Crystal & Symmetry & Functional & Debye temperature (elastic) [K] \\
\hline
Sn4CO & #10 & HSE06 & 188.1 \\